{"compound": "LaF3(0001) slab", "system": "reaction La* + F* + HBr(g) → LaBr* + HF(g) at a top La atom (originally bonded to 9 F), 1.33 nm² cell", "method": "ωB97M-V//r2SCAN+rVV10", "remark": "not checked against measurements", "ΔE of ligand uptake [eV]": -0.29}
{"compound": "P replacing Si at the coincidence-lattice interface between Ti(0001) and Si-terminated CoSi2(111)", "system": "one solute atom per 0.86 nm², matched at 7:12 surface cells, rotated by 10.9°, Ti strained by -2.2% and -2.2%", "method": "r2SCAN", "remark": "not checked against measurements; an idealized interface, with no sites tried inside the Ti; the partner has distorted; the host has moments that may be an artifact; the interface was relaxed in a higher electronic state", "solute binding energy at the most stable site relative to a substitutional site in bulk CoSi2, negative if bound [eV]": -0.72}
{"compound": "Ir", "space_group": "#225", "system": "freestanding (111) thin film (t = 0.89 nm), 4 atomic layers", "method": "PBEsol on rescaled r2SCAN geometries", "density of states at the Fermi level [states/(eV atom)]": 0.952}
{"compound": "Mo(110), with half a layer of O in threefold hollows (2×1)", "system": "O atom (bonded to Mo, and to 2 Mo of the surface) of intact adsorbed MoO2Cl2, coverage 0.89 per nm²", "method": "PBEsol ΔSCF on r2SCAN+rVV10 geometries", "remark": "its lab check passed, but had no case like this; partly dissociated, with a bond stretched by over 18%", "EB(O 1s) (EF = 0, calibrated to one experimental line) [eV]": 530.89}
{"compound": "the reaction CHOH* → HCO* + H* on Al/Ni-terminated NiAl(110)", "method": "harmonic transition-state theory on optB88-vdW//rev-vdW-DF2", "remark": "the same calculation in rev-vdW-DF2 missed its lab check on barriers", "log10 of the forward rate constant in s⁻¹ at 200 °C": 8.0, "log10 of the forward rate constant in s⁻¹ at 300 °C": 8.9, "log10 of the forward rate constant in s⁻¹ at 400 °C": 9.5, "log10 of the backward rate constant in site⁻¹ s⁻¹ at 300 °C and unit coverages": 2.9}
{"compound": "gas-phase reaction Sn(iPr-amd)2 + H2O → Sn(OH)(iPr-amd) + HiPr-amd", "system": "iPr-amd: N,N'-diisopropylacetamidinato", "method": "PBE0-D3(BJ)", "remark": "not checked against measurements", "reaction enthalpy at 298 K [kJ/mol]": 11.3, "ΔS(298 K, 1 bar) for the reaction [J/(mol K)]": 86}
{"compound": "dissociation of adsorbed Al(CH3)Cl2 into adsorbed AlCl2 and CH3 on the Al-terminated Al3Ti(110) surface", "method": "rev-vdW-DF2", "remark": "this method puts whole depositions too far uphill", "reaction energy at infinite separation of the adsorbed species [eV]": 0.38}
{"compound": "a shorted capacitor of polar (Pca21) HfO2 (111) between Si-ended NiSi2(111) electrodes", "system": "6 cation planes thick, fluorite-type NiSi2 strained to fit the film, abrupt single-domain model, polarization counted from cubic fluorite", "method": "PBEsol with a finer k-mesh on r2SCAN+rVV10 geometries", "remark": "the same calculation in HSE06 missed its lab check; the electrode is strained by up to 6.5%", "electron Schottky barrier height with polarization pointing away from the interface [eV]": 1.04, "electron Schottky barrier height with polarization pointing toward the interface [eV]": 1.44, "p-type Schottky barrier with polarisation pointing away from the interface [eV]": 3.36, "p-type Schottky barrier with polarisation pointing towards the interface [eV]": 2.96}
{"compound": "CoO", "space_group": "#160", "method": "RPBE//rev-vdW-DF2", "remark": "not checked against measurements; has imaginary modes; open d shells are described poorly without a U", "Gibbs formation energy at 200 °C under 1 bar O2, from solid Co, harmonic phonons [eV atom⁻¹]": -0.438, "Gibbs formation energy at 300 °C under 1 bar O2, from solid Co, harmonic phonons [eV atom⁻¹]": -0.402, "Gibbs formation energy at 400 °C under 1 bar O2, from solid Co, harmonic phonons [eV atom⁻¹]": -0.366}
{"compound": "the gas-phase silylation SiCl(CH3)3 + Si2H6 → CH3SiCl(CH3)SiH3 + SiH3CH3", "method": "PW6B95-D3(BJ)//ωB97X-D3(BJ)", "remark": "not checked against measurements", "Δ‡H at 298 K (singlet PES, referenced to separated reactants) [kJ/mol]": 310.4}
{"compound": "Au", "system": "F_i defect, in the lowest form on its migration path", "method": "PBEsol", "remark": "this method missed its lab check", "trace of the relaxation volume tensor [Å^3]": 17.8}
{"compound": "aqueous cleavage of the Si-O bond of SiH-O at a corner of the cage Si4O6, whose other corners bear H (a cluster model of hydrogen silsesquioxane) by water", "system": "3 further explicit waters, in pure water, associative path", "method": "PBE0-D3(BJ)/SMD//B3LYP-D4", "remark": "this method missed its lab check; no saddle was found, so a constrained structure stands in for it", "ΔG‡(TS1) vs. separated reactants (Si–O formation, 25 °C) [kJ/mol]": 29.9}
{"compound": "the gas-phase dissociation RuCl2Br2⁺ → RuClBr2 + Cl⁺", "method": "ωB97M-V//ωB97X-D3(BJ)", "remark": "not checked against measurements", "ΔE of dissociation at 0 K [eV]": 5.91}
{"compound": "the gas-phase dissociative electron attachment e⁻ + Te(tBu)F → TeF⁻ + tBu", "method": "r2SCAN-D4//ωB97X-D3(BJ)", "remark": "not checked against measurements", "0 K thermochemical threshold energy [eV]": -0.18}
{"compound": "wurtzite-type AlN doped with magnesium on 2.08% of the cation sites and oxygen on 2.08% of the anion sites", "system": "stress-free, one quasi-random Al47MgN47O cell", "method": "LDA", "longitudinal bulk acoustic wave velocity along the c axis, open circuit [km/s]": 10.88}
{"compound": "a-HfO2/a-In3GaZn2O8 interface with a nearby oxygen vacancy", "system": "1.4 Å into the amorphous HfO2 from interface 2, total charge +2, reaction: H in the O vacancy + H on a nearby anion → the vacancy + H2", "method": "HISS", "remark": "one path at one site in one model; the H2 is bound to the site; an end point may not be fully relaxed; may include a change elsewhere in the stack; not checked against measurements", "reverse energy barrier [eV]": 0.34}
{"compound": "gaseous NiH", "system": "name: nickel monohydride", "method": "ωB97M-V//ωB97X-D3(BJ)", "cation relaxation energy (E_relaxed − E_neutral geometry) [eV]": 0.00}
{"compound": "amorphous Al2O3 with 7.2 OH per nm²", "system": "reaction C4H10O3P* + H* → BuPO3H2 at a full inhibitor layer of butylphosphonic acid (bound by BuPO3H2 + OH* → PC4H10O3* + H2O; 5.4 per nm²), 1.11 nm² cell", "method": "transition-state theory on r2SCAN+rVV10", "remark": "this method missed its lab check on layers' densities and losses; a higher saddle may lie on the way; one patch of a glass that a learned potential made; other bonds change too; the loss may only thin the layer; the slab has a lower form", "log10 of the net rate per site in s⁻¹ at 150 °C, ignoring competing reactions": -1.1, "log10 of the net rate per site in s⁻¹ at 250 °C, ignoring competing reactions": 1.6, "log10 of the net rate per site in s⁻¹ at 350 °C, ignoring competing reactions": 3.4, "log10 of the net rate per site in s⁻¹ at 450 °C, ignoring competing reactions": 4.7}
{"compound": "oxygen at the coincidence-lattice interface between the (001) faces of Cu and TiN", "system": "most stable interstitial site, one solute atom per 0.83 nm², matched at 13:9 surface cells, rotated by 33.7°, TiN strained by 1.5% and 1.5%", "method": "r2SCAN", "remark": "not checked against measurements; an idealized interface, with no sites tried inside the TiN", "segregation energy relative to an interstitial site in bulk Cu (negative = favorable segregation) [eV]": -2.13}
{"compound": "WSi2", "space_group": "#139", "system": "diffusion of interstitial Sn", "method": "RPBE on r2SCAN geometries", "remark": "not checked against measurements; a lower, disordered structure isn't counted", "barrier to migration parallel to the (001) plane [eV]": 2.27, "upper bound on the 3D migration barrier [eV]": 3.46}
{"compound": "Cu", "space_group": "#225", "system": "Ti_Cu-N_i pair, 108-site supercell, 1.83 Å apart, sharing 4 host neighbours, N beside 5 Cu", "method": "r2SCAN", "nearest N–Cu separation [Å]": 1.94}
{"compound": "4H-SiC", "system": "Al_Si–C_i, 4H polytype, charge 0, spin 1/2, on the quasi-cubic site of Si, about Cs symmetry, nucleus: C with 4 Si at 1.86 to 1.90 Å, 3.02 Å from the atom with the most spin, mean of 2 alike", "method": "HSE06", "isotropic ¹³C hyperfine coupling constant [MHz]": 9.82, "dipolar part of the ¹³C hyperfine interaction, (A∥ − A_iso)/2 [MHz]": 1.90, "local spin population from Voronoi analysis [electrons]": 0.017, "s-orbital spin population in the atom's PAW sphere [electrons]": 0.002, "net p-electron spin within the atom's projector augmented-wave sphere [electrons]": 0.009}
{"compound": "bare W(110)", "system": "reaction [C5HF6O2]* + Mo(CO)6 → [C5HF6O2]Mo(CO)5* + CO at a full inhibitor layer of hexafluoroacetylacetone (enol) (bound by Hhfac → C5HO2F6* + ½ H2; 2.0 per nm²), 1.48 nm² cell", "method": "rev-vdW-DF2//r2SCAN+rVV10", "remark": "not checked against measurements; other bonds change too", "energy of the separated products relative to the separated reactants [eV]": -0.31}
{"compound": "Ge-H bond cleavage in GeH(SiH3)(OH)-H (SiGe cluster model) by aqueous HF2⁻", "system": "3 further explicit waters, etchant at 1 mol/L, associative path", "method": "ωB97M-V/SMD//B3LYP-D4", "remark": "this method missed its lab check; the change with temperature is unreliable; ωB97M-V's barriers for Ge and SiGe are far above those from measured etch rates", "overall free-energy barrier ΔG‡ (80 °C, largest climb from the reactants or any earlier minimum) [kJ/mol]": 125.3, "per-bond log10 TST rate (rate in s⁻¹) for 1 M etchant at T = 80 °C": -5.7}